Calculated properties

| compound | space group | system | functional | remark | highest zone-center phonon [cm-1] |
|---|---|---|---|---|---|
| HgAg2SiSe4 | I-42m, No. 121 | +2.25% [110]/[001] shear strain | DFT (r2SCAN) | without LO-TO splitting | 404 |
| Hf3Ba4O10 | I4/mmm, No. 139 | +0.75% [100]/[001] shear strain | DFT (r2SCAN) | without LO-TO splitting | 709 |
| CaLiAs | P-6m2, No. 187 | - | WC | without LO-TO splitting | 449 |
| ZnHgTi2O6 | R3 | - | DFT (PBEsol) | without LO-TO splitting | 674 |
| W3S8O | Cmmm | - | hybrid DFT (HSE06) | without LO-TO splitting | 508 |
| δ-SnAu | - | under biaxial strain of -2.4% in the (0001) plane | vdW-DF | without LO-TO splitting | 122 |
| AlZn2Rh | I-4m2, No. 119 | - | hybrid DFT (HSE06) | without LO-TO splitting | 295 |
| Ru2Si | Fm-3m | at 12 GPa | optB88-vdW | without LO-TO splitting | 414 |